Computed values

- monoclinic HfO₂, defect pair of a lithium interstitial and yttrium replacing hafnium, charge +1, spin 1/2, about C1 symmetry, nucleus: O with 3 Hf at 2.03 to 2.18 Å, 2.75 Å from the atom with the most spin: DD-PBE0 on HSE06 geometries (remark: a lower, rearranged state exists) ¹⁷O isotropic hyperfine coupling constant -8.74 MHz, electron–nuclear dipolar coupling constant T for ¹⁷O (A∥ = A_iso + 2T) -8.95 MHz, spin density integrated over the atom's Voronoi cell 0.051 electrons
- alpha-Al2O3 (space group R-3c), Ir on Al's site, charge -1, spin 1/2, about C1 symmetry, nucleus: O with 3 Al at 1.78 to 1.93 Å and 1 Ir at 2.27 Å, 2.27 Å from the atom with the most spin: PBEsol on HSE06 geometries ¹⁷O isotropic hyperfine coupling constant -114 MHz, electron–nuclear dipolar coupling constant T for ¹⁷O (A∥ = A_iso + 2T) -20.9 MHz, ¹⁷O quadrupole coupling constant 1.97 MHz, spin density integrated over the atom's Voronoi cell 0.138 electrons